Simulation summary

Sc2Al3 in Fdd2 by DFT-r2SCAN → unscreened Drude plasma frequency ħω_p 3.18 eV, minimum principal-axis bare plasma energy ħω_p,min 2.64 eV, lowest plasmon frequency 14.58 eV, −ε_1/ε_2 at 633 nm 0.34, absorptance averaged over the solar spectrum in the opaque limit 41 %, VLT (10 nm film) 30 %
Zr in Ibam by DFT-r2SCAN → unscreened Drude plasma frequency ħω_p 3.11 eV, minimum principal-axis bare plasma energy ħω_p,min 2.60 eV, lowest plasmon frequency 9.97 eV, −ε_1/ε_2 at 633 nm 0.09, absorptance averaged over the solar spectrum in the opaque limit 39 %, VLT (10 nm film) 16 %
FeNiY in Imma by DFT-r2SCAN → unscreened Drude plasma frequency ħω_p 3.59 eV, minimum principal-axis bare plasma energy ħω_p,min 3.46 eV, lowest plasmon frequency 13.75 eV, −ε_1/ε_2 at 633 nm 0.20, absorptance averaged over the solar spectrum in the opaque limit 40 %, VLT (10 nm film) 23 %
TaRhCu in Ama2 by DFT-r2SCAN → unscreened Drude plasma frequency ħω_p 2.72 eV, minimum principal-axis bare plasma energy ħω_p,min 2.43 eV, lowest plasmon frequency 12.43 eV, absorptance averaged over the solar spectrum in the opaque limit 48 %, VLT (10 nm film) 21 %, spectral width of the indefinite-permittivity range 0.00 eV
Pt in I4/mmm by DFT-r2SCAN → unscreened Drude plasma frequency ħω_p 6.06 eV, minimum principal-axis bare plasma energy ħω_p,min 5.93 eV, −ε_1/ε_2 at 633 nm 0.88, absorptance averaged over the solar spectrum in the opaque limit 22 %, VLT (10 nm film) 16 %, spectral width of the indefinite-permittivity range 0.00 eV [measured: Pt (fcc, Fm-3m): plasma energy 5.15 eV (optical)]
Mg₂Pt₃Sc in P4/mmm by DFT-r2SCAN → unscreened Drude plasma frequency ħω_p 6.21 eV, minimum principal-axis bare plasma energy ħω_p,min 4.28 eV, lowest plasmon frequency 14.00 eV, −ε_1/ε_2 at 633 nm 0.68, absorptance averaged over the solar spectrum in the opaque limit 32 %, VLT (10 nm film) 28 %
Al₂FeRh in I4/mmm by DFT-r2SCAN → unscreened Drude plasma frequency ħω_p 3.76 eV, minimum principal-axis bare plasma energy ħω_p,min 3.55 eV, lowest plasmon frequency 19.88 eV, −ε_1/ε_2 at 633 nm 0.22, absorptance averaged over the solar spectrum in the opaque limit 45 %, VLT (10 nm film) 26 %
Be₂ScSi₂Ti in P-3m1 by DFT-r2SCAN → unscreened Drude plasma frequency ħω_p 4.13 eV, minimum principal-axis bare plasma energy ħω_p,min 3.84 eV, lowest plasmon frequency 17.63 eV, absorptance averaged over the solar spectrum in the opaque limit 48 %, VLT (10 nm film) 25 %, spectral width of the indefinite-permittivity range 0.00 eV